Computed values

Q: What does DFT (PBEsol) give for Cu5 S3 in P6₃/mmc?
A: The shear modulus is 21 GPa and the Young's modulus of elasticity is 59 GPa.

Q: What does RPBE give for the (010) surface of Nb2SnB3 in Cmmm (slab: large)?
A: The RPBE adsorption energy of H is 0.31 eV.

Task: estimate the rev-vdW-DF2 result for I2 O1 Ta1 in C2/m.
Answer: formation enthalpy -1.36 eV atom⁻¹

Q: What does DFT (r2SCAN) give for Ga4 Sc2 Y1 in I4/mmm?
A: The formation enthalpy is -0.67 eV atom⁻¹.

Task: estimate the DFT (r2SCAN) result for Fe3 Ta1 in P6₃/mmc.
Answer: maximum local magnetic moment 2.30 μB, magnetisation μ0M 1.28 T and absolute spin polarisation at the Fermi level 59 %

Q: What does hybrid DFT (HSE06) give for B3 Be2 Cu3 Te8 in P222₁?
A: The computed electronic band gap is 1.87 eV.

Task: estimate the DFT (r2SCAN) result for Al8 Ir1 Ni8 Si2 in R3m.
Answer: shear modulus 79 GPa and Young's modulus of elasticity 206 GPa

Task: estimate the DFT (r2SCAN) result for a (11-20) slab of Cu1 N1 Zr2 in P6₃/mmc.
Answer: specific surface energy 1.54 J/m^2